Computed values

Crystal & Case & Functional & Remark & Reaction energy from the separated reactants to the adsorbed products [eV] \\
\hline
a-HfO$_2$ with a surface OH coverage of 6.7 per nm² & reaction O-H* + MoO2Cl2 → O-MoO2Cl* + HCl at a full inhibitor layer of bis(dimethylamino)dimethylsilane (bound by SiMe2(NMe2)2 + H* → SiC4H12N* + C2H7N; 1.7 per nm²), 1.19 nm² periodic slab model & optB88-vdW//r²SCAN+rVV10 & not checked against measurements; a structure isn't fully relaxed; one patch of a glass that a learned potential made & -0.96 \\